First-principles data

crystal	space group	case	theory	result
Sr2SiO3Br2	I4/m, no. 87	-	DFT (r2SCAN)	net magnetic moment μ 0.00 μ_B/atom
Lu2I3Cl3	R32, no. 155	-	r²SCAN+rVV10	mean atomic volume 45.5 A^3/atom
LiVF3	Fddd	-	r²SCAN+rVV10	mean atomic volume 11.0 A^3/atom
chalcopyrite AgFeSe2	I-42d	transition: Néel	PBE+U linear response, Monte Carlo	Néel point calculated by the linear-response method 652 K
Ca4VO5	R-3m	-	r²SCAN+U	mean atomic volume 12.9 A^3/atom
Mn4As2S	Pmmn, no. 59	-	DFT (r2SCAN)	formation energy per atom -0.58 eV/atom
PbBi2S4	R-3m, no. 166	-	hybrid DFT (HSE06)	calculated electronic band gap 1.34 eV
Be2BrF3	Ima2, no. 46	-	DFT (r2SCAN)	calculated minimum vertical gap between the valence and conduction bands 6.16 eV